Computed values

With r²SCAN+U, we obtain for Ag5F12Ni2 (C2/m) an Ag 4d PDOS per atom integrated over occupied states of 9.6, a barycentre of the filled part of the Ag 4d band referenced to the valence band edge E_v of -1.78 eV, a Ni 3d PDOS per atom integrated over occupied states of 8.1, a barycentre of the filled part of the Ni 3d band referenced to the valence band edge E_v of -2.32 eV, a F 2p PDOS per atom integrated over occupied states of 5.7 and a barycentre of the filled part of the F 2p band referenced to the valence band edge E_v of -3.79 eV.
Calculations on Au3Ga4Si2Sr2 (Cmmm) with DFT (r2SCAN) yield a bare Drude plasma energy of 5.08 eV, a minimum unscreened plasma energy over polarizations of 3.33 eV, a lowest plasmon frequency of 13.00 eV, a plasmonic figure of merit −ε′/ε″ at 633 nm of 0.19, an absorptance averaged over the solar spectrum in the opaque limit of 37 % and a visible light transmittance of a 10 nm film of 29 %.
With DFT (r2SCAN), we obtain for H5Rb3Zn (I4/mcm) a band gap pressure coefficient of -51.4 meV/GPa, a theoretical bandgap volume deformation potential α_V of 0.80 eV, a theoretical slope of the minimum direct gap vs. ln(V/V_0) of 0.68 eV and a bulk modulus under hydrostatic loading of 15.7 GPa.
With DFT (r2SCAN), we obtain for CaHfNi2Al4 (Amm2) an average net Bader charge per Ca atom of 1.28 e, an average net Bader charge per Hf atom of 1.36 e, an average net Bader charge per Ni atom of -3.11 e and an average net Bader charge per Al atom of 0.89 e.
Calculations on CeK3P2S8 (P21/c) with r²SCAN+rVV10 yield a minimum P–S interatomic distance of 2.00 Å, a minimum Ce–S interatomic distance of 2.89 Å and a minimum K–S interatomic distance of 3.10 Å.
With DFT (r2SCAN), we obtain for Ca2Rh3Al (R-3m) an ε_1 at 633 nm of -5.9 and an imaginary part of the dielectric constant at a wavelength of 633 nm of 21.
Calculations on Ba3In2Sr2 (R-3m) with DFT (r2SCAN) yield a logarithmic derivative of the magnetic moment with respect to volume of 0.17 and a bulk modulus under hydrostatic loading of 18.7 GPa.
With DFT (r2SCAN), we obtain for Ga2Ir3Sr (P6/mmm) a ΔE_f of -0.55 eV/atom.
With r²SCAN+rVV10, we obtain for Cd2Mg2Se3Te (C2) a C46 of -0.1 GPa.
With DFT (r2SCAN), we obtain for Ni3Pt2 (Fdd2) a theoretical VBM–CBM gap of 0.00 eV.
With r²SCAN+rVV10, we obtain for CH3LaO7S (P43) an energy above the ground-state hull of 29 meV per atom, a cohesive energy (E_coh) of 5.06 eV/atom and a crystallographic density D_x of 3.50 g/cc.
With r²SCAN+rVV10, we obtain for CaCd2Sb2 (P-3m1) an average net Bader charge per Ca atom of 1.43 e, an average net Bader charge per Cd atom of 0.36 e and an average net Bader charge per Sb atom of -1.08 e.